DFT results

r2SCAN predicts that the Co-Ga compound CoGa2 (P4/mmm) (remark: the magnetic order is undecided) has a maximum local moment m_max of 0.07 μB, a net magnetization of 0.02 T, an abs(P(EF)) of 4 % and an E(lowest non-FM order) − E(FM) of 0.0 meV per magnetic atom.
HSE06 gives sodium niobium oxide (NaNbO2) (P63/mmc) a computed energy gap of 2.27 eV.
r2SCAN+rVV10 gives the Li-Ba-Sn compound Li4Ba3Sn8 (C2/m) a ρ of 5.50 g cm⁻³, a decomposition energy ΔEd (compound minus competing phases) of -10 meV per atom, a cohesion energy of 3.34 eV atom⁻¹ and a D(EF) of 0.14 per eV per atom.
HSE06+D3 predicts that Cu2Ga2SeTe3 (C2) has a computed energy gap of 1.51 eV.
r2SCAN gives CaPd3O4 (Pm-3n) a G of 61 GPa and a Young modulus of 164 GPa.
r2SCAN+rVV10 gives ScNiGa5 (P4/mmm) a heat of formation of -0.48 eV atom⁻¹.
r2SCAN predicts that NiIrGa (C2/m) has a maximum local moment m_max of 0.75 μB, a net magnetization of 0.18 T, an abs(P(EF)) of 23 % and an E(lowest non-FM order) − E(FM) of 28 meV per magnetic atom.
r2SCAN+rVV10 predicts that O5SiSrZr (C2/c) has a G of 49 GPa and a Young modulus of 130 GPa.
r2SCAN+rVV10 gives the (20-1) surface plane of indium aluminum selenide (In7AlSe20) (Cm) (remark: perhaps lowered by a distortion) a surface energy per unit area of 0.16 J/m^2.
r2SCANh gives GeNb8O48Sb8Ti7 (P1) a heat of formation of -2.58 eV atom⁻¹.
the study of doping limits (r2SCAN, against HSE06's band edges) predicts that scandium indium sulfide (Sc3InS6) (R3) has an n-type Fermi-level limit below EC of 0.10 eV and a VBM-referenced Fermi energy at the hole-doping limit of 0.70 eV.
band alignment in G0W0 (on r2SCAN's bands) predicts that the (120) surface of Mg4CdTe5 (I-4) (against: water) has a quasiparticle ionisation energy (IE) from G_0W_0 of 7.06 eV, an EA (G0W0) of 3.43 eV, a conduction-band margin for H₂ generation at pH 7 from one-shot GW of 0.60 eV, a hole driving force for water oxidation (G0W0, pH 7) of 1.80 eV and a limiting driving force for water splitting at pH 7 on the most stable surface (G0W0) of 0.60 eV.
r2SCAN gives barium cerium oxide (BaCe2O4) (Pnma) (remark: the magnetic order is undecided) a maximum local moment m_max of 0.92 μB, a net magnetization of 0.19 T, an abs(P(EF)) of 92 % and an E(lowest non-FM order) − E(FM) of 0.0 meV per magnetic atom.
r2SCAN gives ε-NTa (P-62m) a heat of formation of -1.35 eV atom⁻¹. In the lab, NTa (phase not stated) shows a formation enthalpy of -252.3 kJ/mol (298 K).
r2SCAN predicts that the (10-113) surface plane of Li-Mg compound Li7Mg6 (R-3m) (remark: on (1 0 −1 13), next to Li) has a ΔE‡_diss from H2(g) (r²SCAN) of 0.317 eV and a H2 dissociation TS energy (r2SCAN) of 0.32 eV.
r2SCANh predicts that copper platinum sulfide (CuPt2S4) (P2/m) has a heat of formation of -0.47 eV atom⁻¹.
r2SCAN+rVV10 predicts that strontium calcium titanium oxide (Sr3CaTi4O12) (C2) has an average volume per atom of 11.7 Å³/atom.
r2SCAN predicts that Ag3PS4 (Pmn21) has a high-frequency dielectric constant ε∞ (r2SCAN) of 6.62.
DD-r2SCANH with spin-orbit coupling predicts that Ca2CdSe3 (C2/c) has an offset of the lowest direct gap above the band gap computed with DD-r²SCANH of 0.00 eV.
r2SCAN predicts that thorium hafnium nitride (ThHf2N4) (Pnma) has a computed energy gap of 0.61 eV.
HSE06 predicts that gold scandium oxide (AuScO2) (P63/mmc) has a total magnetic moment per atom of 0.00 Bohr magnetons per atom.
r2SCAN+rVV10 predicts that chalcopyrite BeGeP2 has an average volume per atom of 17.4 Å³/atom.
a learned potential, on slabs that it relaxed and DFT didn't gives indium tin sulfide (InSn2S4) (P21/m) an area-weighted surface energy of the Wulff shape (MLIP-relaxed slabs, no DFT relaxation) of 0.42 J/m^2, a surface area share of the dominant form in the equilibrium morphology (slabs relaxed by ML potential, not DFT) of 27 %, a Wulff shape flatness (MLIP-relaxed slabs, no DFT relaxation) of 1.183, an elongation of the Wulff polyhedron based on surface slabs relaxed by a machine-learned force field instead of DFT of 1.16 and a sphericity Ψ of the Wulff construction from slabs optimized with a machine-learned interatomic potential and not with DFT of 0.92.
r2SCAN+rVV10 gives CdO6Sr2Te (P21/c) a heat of formation of -2.25 eV atom⁻¹.